Simulation summary

KNa3Al4Si4O16 in #82 | DFT-r2SCAN | hydrostatic charge constant (dh): 0.0 pC/N | maximum shear-mode piezoelectric charge coefficient: 13.8 pC/N | k²_max (thickness-shear mode): 6.6 %